Simulation summary

HfIrZnAl (F-43m) by r2SCAN → aluminum 3p occupation number per atom 2.7, barycentre of the filled part of the Al 3p band referenced to the valence band edge E$_v$ -3.80 eV
AgAlBr$_4$ (P-42c) by r2SCAN+rVV10 → silver 4d occupation number per atom 9.9, barycentre of the filled part of the Ag 4d band referenced to the valence band edge E$_v$ -1.82 eV, aluminum 3p occupation number per atom 1.6, bromine 4p occupation number per atom 5.4, barycentre of the filled part of the Br 4p band referenced to the valence band edge E$_v$ -2.14 eV
Y2MgHfN (P4/mmm) by r2SCAN → yttrium 4d occupation number per atom 2.2, E$_F$-referenced center of mass of the occupied Y 4d partial DOS -1.59 eV, hafnium 5d occupation number per atom 2.8, E$_F$-referenced center of mass of the occupied Hf 5d partial DOS -1.85 eV, nitrogen 2p occupation number per atom 4.1, E$_F$-referenced center of mass of the occupied N 2p partial DOS -4.24 eV
LuSbI6 (C2) by r2SCAN+rVV10 → lutetium 5d occupation number per atom 1.9, lutetium 4f occupation number per atom 14, barycentre of the filled part of the Lu 4f band referenced to the valence band edge E$_v$ -4.57 eV, antimony 5s occupation number per atom 2.0, barycentre of the filled part of the Sb 5s band referenced to the valence band edge E$_v$ -8.02 eV, antimony 5p occupation number per atom 2.4